Crystal, Symmetry, System, Functional, Remark, Result
diamond cubic Si, Fd-3m, "Zn on Si's site next to interstitial Ni, charge 0, spin 1, about C3v symmetry, nucleus: Si with 3 Si at 2.34 to 2.36 Å, 1 Ni at 2.49 Å and 1 Zn at 2.51 Å, 2.49 Å from the atom with the most spin, mean of 3 alike", HSE06, the ground state is unsure; the isotropic part lacks core polarization, smallest-magnitude principal value of the ²⁹Si hyperfine tensor -34.6 MHz; ²⁹Si A-tensor principal component of second-largest magnitude -34.7 MHz; largest-magnitude principal value of the ²⁹Si hyperfine tensor -62.4 MHz
"gallium zinc oxide (amorphous, 1 Ga per 1 Zn)", -, "O atom (bonded to 3 Ga; 2.94 Å from the defect) at interstitial H (charge -1; as H on metal; nearest metals Zn at 1.7 Å, Ga at 1.8 Å, Zn at 3.1 Å, Zn at 3.2 Å and Ga at 3.2 Å)", r²SCAN, such values missed their lab check; a learned potential made the glass; usually not the lowest form at this charge, C_Q(¹⁷O) 5.27 MHz; EFG asymmetry parameter η 0.35